* tetragonal ordered InCl0.5I0.5 (P4/mmm): MACE-MPA-0 (machine-learned potential) (remark: without LO-TO splitting) highest-frequency Γ mode without LO–TO splitting 71 1/cm